Computed values

compound, space group, case, functional, remark, result
Tl2HSBr, P21/m, "+2% uniaxial strain along [100], other dimensions held", r2SCAN, -, theoretical minimum direct band gap 2.246 eV
Ba2CdB2O6, C2/m, -, r2SCAN, -, cell volume per atom 13.6 Å³ per atom
Hf2 S3 Se3 Sn1, R3, at the lattice parameters of Hf2TiS3Se3, r2SCAN+rVV10, without LO-TO splitting, highest-frequency Γ mode without LO–TO splitting 333 1/cm
Ag1 F6 K1 Si1, P312, -, r2SCAN, -, ρ 3.365 g/cm³; mean distance to the closest neighbouring atom 1.890 angstrom; cell length a 5.735 angstrom; unit cell dimension c 5.007 angstrom; average nearest-neighbor distance at the 6-coordinate K site 2.690 angstrom
Ag2 Sb1 Sn1, Fm-3m, -, PBEsol, -, cell volume per atom 21.6 Å³ per atom
Al3 Ru2, I4/mmm, under uniaxial strain of +1% in the [100] direction, r2SCAN, -, lowest ω_opt(Γ) (< 0 if imaginary) 146.6 1/cm
Sb1 Sc3 Se2 Te4, R3m, -, N12, doubtful: it includes the strain energy of another functional's geometry, E_form -0.95 eV/atom
CO2, R-3c, at 3 GPa, PET-OMAD-S+D3(BJ) (machine-learned potential), -, lowest ω_opt(Γ) (< 0 if imaginary) 49.13 1/cm
Cs2 Na2 Se1 Te1, P4mm, -, MS-PBEl, -, cell volume per atom 39.0 Å³ per atom
In2 Pb1 S2 Te2, R3m, -, HSE06, doubtful: it includes the strain energy of another functional's geometry, E_form -0.37 eV/atom
Ba5 O15 V4, P-3m1, at the lattice parameters of Ba5Nb4O15, PET-MAD-S 1.6+D3(BJ) (machine-learned potential), -, lowest ω_opt(Γ) (< 0 if imaginary) -323.6 1/cm
As1 Na2 O4 Y1, P2/m, -, r2SCAN, -, directionally averaged hole effective mass (harmonic mean) 1.029 m_0
Nb1 Ru5, P-62m, -, PBEsol, -, bulk modulus K 306 GPa
In2 Pd9 Sn1, P-3m1, -, PBEsol, -, "polycrystalline longitudinal sound velocity 4.583 km s⁻¹; speed of sound (shear waves, polycrystal) 2.091 km s⁻¹; elastic Debye temperature θD 280.6 K"
Hg1 Ni2 Sc3, P4/mmm, -, rMS-RPBEl, -, cell volume per atom 17.8 Å³ per atom
K4TeSe, P4/mmm, -, vdW-DF-cx, -, VRH shear modulus G 7.46 GPa; E_VRH 19.46 GPa; C11 26.03 GPa; C12 12.81 GPa; C13 10.77 GPa